First-principles data

Cs2Sn2Br2Cl3I [Amm2] by DFT-LDA (remark: doubtful: the cell and its end members may not have kept one structure) → energy of mixing from Cs2Sn2Cl5I and Cs2Sn2Br5I in the Amm2 structure -4.651 meV/atom